Calculated properties

We ran HSE06 on K2GeCl6 (I4/m) (+3% shear strain between [100] and [001]) and found that its calculated bandgap energy is 3.4 eV.
When K2SnHfTe2Se2 (P2/m, monoclinic) is calculated with mBEEF, the cell volume per atom is 32 Å3/atom.